DFT results

| Formula | Space group | Case | Theory | Hole mass mh at the G_0W_0 level (max. over directions) [m_e] | Assured m*_DOS,h (G₀W₀) [m_e] | G0W0 Fermi surface complexity factor for holes | Assured hole complexity factor (G0W0) |
|---|---|---|---|---|---|---|---|
| monoclinic InGa₃O₆ | Cm, no. 8 | start: r²SCAN, carriers: both | G0W0@r²SCAN | 41.74 | 5.35 | 4.9 | 4.9 |